DFT results

At the DFT-r2SCAN level, Rb2MoO3(SeO3) (Pnma) (at 300 K) shows a thermal-conductivity-weighted median phonon lifetime of 1.8 ps.
According to DFT-r2SCAN, BaH₂SiP₄O₁₄ (P-1, No. 2) (600 K) has a median heat-carrier lifetime in the most thermally conductive direction of 0.92 ps.
According to DFT-r2SCAN, KAgCO3 (Ibca) (at 300 K) has a thermal-conductivity-weighted median phonon lifetime of 5.5 ps.
At the r2SCAN+U level, CsV(SO₄)₂ (P-3, No. 147) (600 K) shows a thermal-conductivity-weighted median phonon lifetime of 0.84 ps.
At the DFT-r2SCAN level, LiCuVO4 (Imma) (at 300 K) shows a median relaxation time of heat-carrying phonons along the lowest-κ direction of 4.1 ps.
According to r2SCAN+U, RbMo(SO4)2 (P-3) (at 300 K) has a median relaxation time of heat-carrying phonons along the lowest-κ direction of 4.7 ps.
At the r2SCAN+U level, KCr(SO₄)₂ (P-3, No. 147) (300 K) shows a median relaxation time of heat-carrying phonons along the lowest-κ direction of 3.0 ps.
According to DFT-r2SCAN, CaMg₂(PO₄)₂ (P-3, No. 147) (300 K) has a thermal-conductivity-weighted median phonon lifetime of 3.3 ps.